Calculated properties

With PET-OMat-S (machine-learned potential), we obtain for In2Al5As4Bi3 (No. 160) an elastic stiffness c44 of 20.19 GPa, a VRH Poisson's ratio of 0.302, a speed of sound (longitudinal, polycrystalline) of 3.759 km/s, a speed of sound (shear waves, polycrystal) of 2.004 km/s and a Debye temperature from elastic constants of 216.5 K.